Crystal, Symmetry, Case, Functional, Remark, Result
cubic ordered Ga0.875Al0.125As, #216, "Pt substituting for Ga, ordered alloy, Wyckoff position 4a, coordinated by 4 As at an average distance of 2.46 Å", DD-RSH-CAM, -, "PL FWHM (300 K, electron capture, initial charge 0) 0.18 eV"
cubic ordered Mg0.125Zn0.875Se, #216, "Mo substituting for Mg, alloy with an ordered atomic arrangement", HSE06, -, "PL FWHM (300 K, electron capture, initial charge +2) 0.35 eV"
zinc-blende aluminium phosphide, #216, Pb substituting for Al, DD-RSH-CAM, a lower state may be missing; this method missed its lab check on levels, "PL FWHM (300 K, hole capture, initial charge 0) 0.32 eV"
monoclinic Al7BN8, #8, "interstitial Fe, alloy with an ordered atomic arrangement", DD-RSH-CAM, a lower state may be missing; this method missed its lab check on levels, "PL FWHM (300 K, electron capture, initial charge +2) 0.81 eV"